r2SCAN predicts that Bi_Ti in a-TiSi (site average) (remark: not checked against measurements; a learned potential made the glass; some hops end in hardly any well; only 2 sites gave a value; sites were chosen for an easy hop of the host's atom) has an activation barrier for a jump into an adjacent vacant Ti site of 0.31 eV.

r²SCAN-D4/SMD//B3LYP-D4 with no outer waters gives the aqueous conversion of [TiF(OH)2(H2O)3] (octahedral, doublet) to [TiF(OH)2(H2O)2] (trigonal bipyramidal, doublet) (balanced with H2O(l)) (remark: not checked against measurements) a standard Gibbs energy change at 25 °C of 2.2 kJ mol⁻¹.

HSE06 ΔSCF on r²SCAN geometries gives O on C's site next to Ti on Si's site in 4H-SiC (space group P63mc) (4H polytype, charge +2, on the C site with 4 Si at 1.88 to 1.90 Å and the Si site with 4 C at 1.88 to 1.89 Å, atom: Ti with 3 C at 1.97 to 2.01 Å and 1 O at 2.05 Å, part of the defect) (remark: such values missed their lab check, which had only other elements) a Ti 2p core-level binding energy shift relative to substitutional Ti on the Si site in charge state 0 of 1.52 eV.

LAK on r²SCAN geometries predicts that an O atom (bonded to 1 In, 1 Ga and 1 Zn; to 2 In, 1 Ga and 1 Zn without the defect; 2.81 Å from the defect) at an O vacancy (charge +2; the missing O was bonded to 3 In; nearest metals In at 2.1 Å, In at 2.2 Å, In at 2.4 Å, Ga at 3.2 Å and In at 3.3 Å) in a-InGaZnO4 (remark: such values missed their lab check; a learned potential made the glass; the sign means little, as η is near 1) has an electric quadrupole coupling constant C_Q of the O-17 nucleus of -3.42 MHz.

r2SCAN gives an In atom (bonded to 5 O; to 6 O without the defect; 3.69 Å from the defect) at interstitial H (charge -1; as H on metal; nearest metals In at 1.7 Å, In at 1.8 Å, In at 2.7 Å, Zn at 3.4 Å and Zn at 3.6 Å) in amorphous In-Zn oxide (In:Zn = 5:1) (remark: such values missed their lab check, which had only other elements; a learned potential made the glass; usually not the lowest form at this charge) a QCC C_Q for In-115 of 304 MHz and an EFG tensor asymmetry of 0.33.

rev-vdW-DF2 on r²SCAN+rVV10 geometries gives one Zr atom on free-standing single-layer 1T-PtSe2 with one Pt atom removed (remark: the same calculation in r2SCAN+rVV10 missed its lab check; may not be converged; the atom pulls one of the sheet's from its place) a transition-state energy relative to the isolated atom, for passage through the sheet of -6.30 eV and a transition-state energy of through-layer migration, adatom on the pristine layer as reference of -2.24 eV.

r²SCAN+rVV10 predicts that the etch step (*O)SiF3 + HCl(g) → *OH + SiClF3(g) (HCl breaking the last Si-O back bond; once the site has reacted with 3 HF) on bare α-quartz SiO2(0001), closed by siloxane bridges (1.44 nm² cell) (remark: one edge is a state of the slab's back) has an E_LUMO − E_vac of the slab (after the step, any gaseous product desorbed) of -2.16 eV.

HSE06//r²SCAN+rVV10 predicts that a rearranged form of bare monoclinic ZrO2(001), after adsorbing 0.9 HBr per nm² (1.07 nm² cell) has a valence band edge of the top half of the slab, referenced to the vacuum level of -8.26 eV and a CBM of the slab's upper half vs. vacuum of -2.89 eV.

RPBE//rev-vdW-DF2 gives MoCl3 adsorbed on Si-terminated Mo3Si(110) precovered with 17.7 Si per nm² (1.35 nm² cell) (remark: the same calculation in rev-vdW-DF2 missed its lab check on clean surfaces; the surface itself rearranges; an adsorbed state may be short-lived; the search may have missed a lower arrangement of the layer) an E_ads (negative if bound) of -2.27 eV and an E_ads − E_ads(clean surface), positive if weaker of 0.21 eV.

RPBE gives Pt at the coincidence heterointerface of Cu(111) on Si-terminated 3C-SiC(111) (1 solute per 0.72 nm², 13:9 surface unit cell match, twist angle 13.9°, SiC strain -1.4% and -1.4%) (remark: not checked against measurements; an idealized interface, with no sites tried inside the SiC) a min E_seg vs. substitutional solute in bulk Cu (E_seg < 0: segregation favored) of -0.49 eV.

LC-ωPBE-D3(BJ)/SMD//B3LYP-D4 gives aqueous-phase scission of the germanium–oxygen bond in Ge(OH)-OGeOH (a molecular model for GeO) by H3PO4 (1 M etchant, 3 more waters treated explicitly, associative channel) (remark: this method missed its lab check; the change with temperature is unreliable; counts from a minimum that may not be reached; rough, as its top isn't a saddle) a base-10 logarithm of the per-bond Eyring rate in s⁻¹ at 80 °C and an etchant concentration of 1 mol L⁻¹ of 8.3 and a base-10 logarithm of the per-bond Eyring rate in s⁻¹ at 160 °C and an etchant concentration of 1 mol L⁻¹ of 7.8.

harmonic transition-state theory on rev-vdW-DF2 gives the reaction CH3F* → CH3* + F* on Al/Cu-terminated θ-CuAl2(101) (remark: this method missed its lab check on barriers) a log10 k_fwd (s⁻¹) at 200 °C of 8.8, a log10 k_fwd (s⁻¹) at 300 °C of 9.5, a log10 k_fwd (s⁻¹) at 400 °C of 9.9, a log10 of the site-normalized backward rate constant in s⁻¹ at unit coverages, 300 °C of -9.4 and a reactive sticking coefficient at 300 °C (log10) of -2.9.

r²SCAN ΔSCF on r²SCAN+rVV10 geometries predicts that an N atom (in C11H24N3Zr; bonded to 2 C and Zr; N-C 1.45 Å, N-Zr 2.11 Å) of reacted ZrCp(NMe2)3 (turned into C11H24N3Zr (with H from the slab, on O)) on β-Si3N4(0001) (6.0 OH/nm², 6.0 NH/nm²) (coverage = 0.67/nm2) (remark: not checked against measurements; the surface is metastable, as it has a lower form; other products may be lower) has a shift in N 1s binding energy from N bonded to 2 C and Zr in gas-phase ZrCp(NMe2)3 (mean over 3 atoms) of -0.21 eV, an initial-state part of the N 1s shift (relative to N bonded to 2 C and Zr in gaseous ZrCp(NMe2)3, a mean over 3 such atoms) of 0.53 eV and a final-state (screening) part of the N 1s shift (relative to N bonded to 2 C and Zr in gaseous ZrCp(NMe2)3, a mean over 3 such atoms) of -0.74 eV.

TASK gives (V_N + H) near the interface of polar-oriented Al0.25Ga0.75N with overlying Si3N4 (1.2 Å into amorphous Si3N4 from interface 1 (metal-polar Al0.25Ga0.75N(0001)/Si3N4)) (remark: one site in one model; the passivant doesn't stay bonded at the defect; its depth differs with its charge; the same calculation in HSE06 missed its lab check) a +2/0 trap level above the Al0.25Ga0.75N valence band edge of 1.72 eV.

ωB97M-V/SMD//B3LYP-D4 with no outer waters gives the solution equilibrium [Ga(H2O)6]^3+ + C6H8N3O2^- <=> [Ga(C6H8N3O2)(H2O)3]^2+ + 3 H2O with water as the solvent (ligand, in any protonation state: L-histidinate) (remark: this method missed its lab check; the method's mean absolute error on like measurements is 9.3 log units) a common logarithm of the equilibrium binding constant at 25 °C of 30.1 and a standard free energy of reaction (ΔG°_r, 25 °C) of -171.6 kJ mol⁻¹.

LAK on r²SCAN geometries gives an O atom (bonded to 2 In and 1 Ga; 2.88 Å from the defect) at an O vacancy holding one H (charge +1; as H on metal; the missing O was bonded to 2 In and 1 Ga; nearest metals Ga at 1.8 Å, In at 2.2 Å, In at 2.3 Å, In at 3.6 Å and Ga at 3.7 Å) in amorphous In-Ga-Zn oxide (In:Ga:Zn = 3:2:1) (remark: such values missed their lab check; a learned potential made the glass) an electric quadrupole coupling constant C_Q of the O-17 nucleus of 4.95 MHz.

DD-PBE0 on HSE06 geometries predicts that Al incorporated on the Y sublattice next to Si incorporated on the Y sublattice in bixbyite Y2O3 (charge 0, spin 1/2, on the Y site with 6 O at a mean 2.28 Å and the Y site with 6 O at a mean 2.28 Å, about C1 symmetry, nucleus: Al with 5 O at 1.84 to 2.08 Å, part of the defect, 5.55 Å from the atom with the most spin) (remark: this charge is never the stable one; the sign means little, as η is near 1) has a ²⁷Al CQ of -8.96 MHz.

HSE06 gives substitutional Hf on the Si site near the interface of orthorhombic Hf0.5Zr0.5O2(100) on amorphous SiO2 (layer: amorphous SiO2, distance from interface 2: 2.1 Å, bonded atoms: 4 O) (remark: one site in one model; a metastable level; includes a wider rearrangement of the stack; involves a charge at which the stack's own anions bond to each other; not converged with the cell's size; its depth differs with its charge; this method missed its lab check) a thermodynamic transition level ε(+3/+2) relative to the valence band maximum of amorphous SiO2 of 1.76 eV, a depth of the (+3/+2) defect level below the conduction band edge of amorphous SiO2 of 5.71 eV, an ε(+2/+1) − E_VBM (orthorhombic Hf0.5Zr0.5O2) of 1.85 eV, a depth of the (+2/+1) trap level below the conduction band edge of orthorhombic Hf0.5Zr0.5O2 of 3.72 eV, a thermodynamic transition level ε(+2/+1) relative to the valence band maximum of amorphous SiO2 of 2.35 eV and a depth of the (+2/+1) defect level below the conduction band edge of amorphous SiO2 of 5.12 eV.

r2SCAN predicts that Zr on Si's site in TiSi2 (space group Cmcm) (the lowest of the inequivalent sites) (remark: not checked against measurements) has a solution energy of Zr relative to bulk Zr and bulk Si of 0.98 eV.

binary-encounter-Bethe (BEB) theory on G0W0 levels//ωB97X-D3(BJ) gives gaseous SiMeCl3 (name: trichloro(methyl)silane) (remark: not checked against measurements) an electron-impact ionization rate constant (Maxwellian EEDF, Te = 2 eV) of 2.2e-16 m³/s, an electron-impact ionization rate constant (Maxwellian EEDF, Te = 3 eV) of 2.4e-15 m³/s, an electron-impact ionization rate constant (Maxwellian EEDF, Te = 5 eV) of 1.9e-14 m³/s and an electron-impact ionization rate constant (Maxwellian EEDF, Te = 10 eV) of 1.1e-13 m³/s.

PBE0-D3(BJ) on r²SCAN+rVV10 geometries gives the reaction P=O + H2 → P(H)-OH of one molecule with one P=O bond in P-doped amorphous SiO2 (PSG) with eight Si atoms for every P atom (simulation cell Si32P4O74) (one site chosen for a low-lying TS, bond length 1.45 Å, attacked P neighbors: 4 O, double-bond O neighbors: 1 P) (remark: the same calculation in r2SCAN+rVV10 missed its lab check on reaction energies; the glass is a bond-switching model) a net reaction energy E_rxn (reference: molecule in vacuum and empty glass matrix, negative values favorable) of 0.41 eV.

CCSD(T)//ωB97X-D3(BJ) predicts that gaseous FeCp(OH) (name: (cyclopentadienyl)(hydroxo)iron) (remark: not checked against measurements; a ground state's spin is unsure) has an IE_ad of 7.93 eV.

rev-vdW-DF2 gives SiH4 adsorbed on Si-terminated TaSi2(10-12) precovered with 3.9 N(CH3)2 per nm² (1.53 nm² cell) (remark: the layer rearranges into a higher form than its reference, and a lower one may exist) a net adsorbate charge (Bader partitioning of the electron density) of -0.60 e, a change in surface work function after adsorption of 0.14 eV and a highest harmonic wavenumber of the adsorbate of 2202 1/cm.

r2SCAN gives an O vacancy near the interface of amorphous Al2O3 on amorphous SiO2 (5.2 Å into the amorphous Al2O3 from interface 1) (remark: one site in one model; one charge is only metastable; the glass itself may hold the carrier; the same calculation in HSE06 missed its lab check) a thermodynamic transition level ε(0/-1) relative to the valence band maximum of amorphous Al2O3 of 4.41 eV.

HSE06 gives an O vacancy near the interface of amorphous Al2O3 on ZnO(11-20) (5.3 Å into the amorphous Al2O3 from interface 1, at a site bonded to 3 Al) (remark: one site in one model; includes a wider rearrangement of the stack; not converged with the cell's size; a lower structure may be missing; this method missed its lab check) an effective correlation energy U (negative for negative-U behavior), charge state +1 of -1.83 eV.

PBE0-D3(BJ)//ωB97X-D3(BJ) gives the vapor-phase conversion of HfI4 and Ga(CH3)3 into Hf(CH3)I3 and Ga(CH3)2I by exchange of ligands (remark: not checked against measurements) a ΔrH(298 K) of 14.2 kJ mol⁻¹.

r2SCAN predicts that N on C's site next to N on C's site in C (space group Fd-3m) (charge 0, D3d symmetry, atom: one of the defect's two N, with 3 C as neighbours) has a highest single-atom vibrational wavenumber with all other atoms frozen of 1009 1/cm, a single-atom vibrational frequency along the axis of intermediate stiffness with all other atoms frozen of 997 1/cm and a lowest principal Einstein frequency of the atom with the rest of the lattice held fixed of 760 1/cm.

HSE06 predicts that Si on Al's site next to a vacancy of Al in zinc-blende AlAs (space group F-43m) (in its lowest form at each charge) (remark: the spin is unsure; not checked against measurements) has a thermodynamic transition level ε(0/-1) relative to the valence band maximum at a hydrostatic volumetric strain of -1.5% of 0.771 eV, a thermodynamic transition level ε(0/-1) relative to the valence band maximum at a hydrostatic volumetric strain of +1.5% of 0.805 eV, an ε(0/-1) − E_VBM at +2% (001) biaxial strain, lowest-energy orientation of 0.725 eV, a CTL (0/-1) from the valence band edge at -1% strain, [110] uniaxial loading, most favourable orientation of 0.711 eV and a CTL (0/-1) from the valence band edge at +1% strain, [110] uniaxial loading, most favourable orientation of 0.780 eV.

PBEsol on HSE06 geometries predicts that N incorporated on the O sublattice next to N incorporated on the O sublattice in B1 MgO (charge +2, spin 1, about D2h symmetry, nucleus: Mg with 4 O at 1.91 to 2.17 Å and 2 N at 2.01 to 2.03 Å, 2.01 Å from the atom with the most spin, mean of 2 alike) has a ²⁵Mg quadrupolar coupling constant CQ of 10.1 MHz and a spin-up minus spin-down electron count in the atom's Voronoi cell of 0.038 electrons.

r2SCAN predicts that a Zn atom (bonded to 4 O; 2.98 Å from the defect) (the higher in coupling of 2 such) at interstitial H (charge -1; as H on metal; nearest metals In at 1.8 Å, Zn at 1.9 Å, Zn at 2.5 Å, Zn at 3.0 Å and Zn at 3.0 Å) in amorphous In-Ga-Zn-O (In:Ga:Zn = 1:3:6) (remark: such values missed their lab check; a learned potential made the glass; usually not the lowest form at this charge) has a ⁶⁷Zn quadrupole coupling constant (C_Q) of 11.7 MHz and an EFG tensor asymmetry of 0.40.

DD-PBE0 on r²SCAN geometries predicts that an Ru atom dissolved interstitially in amorphous CaMgSi2O6 (averaged over the lowest-energy site in each cell) (remark: not checked against measurements; a learned potential made the glass) has a (4+/3+) transition level above the valence band of 2.03 eV, a (3+/2+) triple donor level above the valence band of 3.29 eV, a (2+/+) double donor level above the valence band of 5.01 eV, a (+/0) donor level above the valence band of 5.04 eV and a (0/-) acceptor level above the valence band of 5.36 eV.

harmonic transition-state theory on rev-vdW-DF2 gives the reaction Ti(NH3)CpCl3* → Ti(HCl)(NH2)CpCl2* on N/Ti-terminated TiN(100) (remark: this method missed its lab check on barriers; the path's real top is probably higher; probably too high; only an estimate, as no saddle converged) a log10(k_−1/s⁻¹), reverse step, T = 300 °C of -0.8.